{"compound": "fully NH-covered TiN(111), with NH on the N sites that continue the bulk lattice", "system": "surface Ti atom (bonded to 3 N, and to O of the adsorbate; 0.7 Å above the adsorbate-free surface's top heavy atom) beside intact adsorbed OH, surface coverage 1.08 nm⁻²", "method": "r2SCAN ΔSCF on r2SCAN+rVV10 geometries", "remark": "its lab check passed, but had no case like this; an idealized termination; its calibration, in a metal, may not carry over; a bond of the surface opens", "binding energy of the Ti 2p3/2 photoemission line (zero at the Fermi level, calibrated using one measured line) [eV]": 455.80}
{"compound": "hydroxylated anatase TiO2(001), with 4.7 terminal OH per nm²", "system": "surface Ti atom (bonded to 5 O, and to N of the adsorbate; 1.4 Å below the adsorbate-free surface's top heavy atom) beside intact adsorbed HfCp(NMe2)3, coverage 0.78 per nm²", "method": "r2SCAN ΔSCF on r2SCAN+rVV10 geometries", "remark": "its lab check passed, but had no case like this; the real surface's full reconstruction is left out; its calibration, in a metal, may not carry over; at best metastable, as a reacted form is lower; less sure, as electrons probably drifted into a level that the hole pulls down; less sure for a transition metal in a compound", "EB(Ti 2p3/2) (adsorbate-free surface E_vac = 0, calibrated to one experimental line) [eV]": 463.16}
{"compound": "TiN(001)/a-SiO₂/TiN(001) MIM structure with 1.7 added oxygen atoms per nm²", "system": "added Ti atom (bonded to 4 O at 1.85 to 2.02 Å and 1 N at 2.05 Å; 2.1 Å into the amorphous SiO2 from the electrode's outer plane) at Ti on Si's site (2.1 Å into the amorphous SiO2 from the electrode's outer plane) in a stack", "method": "r2SCAN ΔSCF", "remark": "atoms' shifts narrowly missed their lab check; one small model of the interface; a final state screened by an electron from the metal, up to 1 eV under the poorly screened one", "Ti 2p3/2 CEBE (zero at EF, scale calibrated to one measured line) [eV]": 456.01, "Ti 2p CLS vs. the average BE in the defect-free electrode interior [eV]": 0.92}
{"compound": "clean C54-TiSi₂(001) slab", "system": "surface Ti atom (bonded to 7 Si, and to F of the adsorbate; 0.1 Å above the adsorbate-free surface's top heavy atom) beside reacted SF4 (split into S (on Si and Ti), 3 × F (on Ti) and F (on Si and Ti)), surface coverage 0.64 nm⁻²", "method": "r2SCAN ΔSCF on r2SCAN+rVV10 geometries", "remark": "its lab check passed, but had no case like this; the thin slab distorts; the surface is metastable, as it has a lower form; its calibration, in a metal, may not carry over; other products may be lower", "binding energy of the Ti 2p3/2 photoemission line (zero at the Fermi level, calibrated using one measured line) [eV]": 454.50}
{"compound": "amorphous HfO₂ layer between (001)-oriented TiN electrodes", "system": "Ti atom (bonded to 6 N at 2.08 to 2.22 Å; bonded to the added N; in the electrode's outer plane) at interstitial N (2.2 Å into the amorphous HfO2 from the electrode's outer plane) in a stack", "method": "LAK ΔSCF on r2SCAN geometries", "remark": "atoms' shifts narrowly missed their lab check; one small model of the interface; the stack has a lower, rebuilt form; includes a wider rearrangement of the stack", "Ti 2p3/2 CEBE (zero at EF, scale calibrated to one measured line) [eV]": 455.40, "Ti 2p CLS vs. the average BE in the defect-free electrode interior [eV]": 0.35}
{"compound": "clean Ti(0001)", "system": "surface Ti atom (bonded to 10 Ti, and to 2 C, 2 O and Mo of the adsorbate; 0.1 Å below the adsorbate-free surface's top heavy atom) beside reacted Mo(CO)6 (split into C4MoO4 (on Ti), C (on Ti), O (on Ti) and CO (on Ti)), surface coverage 0.84 nm⁻²", "method": "r2SCAN ΔSCF on r2SCAN+rVV10 geometries", "remark": "its lab check passed, but had no case like this; other products may be lower", "binding energy of the Ti 2p3/2 photoemission line (zero at the Fermi level, calibrated using one measured line) [eV]": 453.82, "Ti 2p3/2 core-level shift with respect to the substrate line [eV]": 0.09, "Ti 2p3/2 core-level shift excluding final-state screening, relative to the same line of the substrate [eV]": -0.07, "final-state term of ΔEB(Ti 2p3/2) relative to the substrate peak [eV]": 0.16}